DFT results

PBEsol ΔSCF on r²SCAN geometries gives Nb on Hf's site next to Zr on Hf's site in monoclinic HfO2 (P21/c) (charge +1, atom: Nb with 7 O at 1.92 to 2.25 Å, part of the defect) (remark: such values missed their lab check, which had only other elements) a core-level Nb 3d binding-energy shift (relative to Nb on Hf's site at charge +1) of -0.01 eV.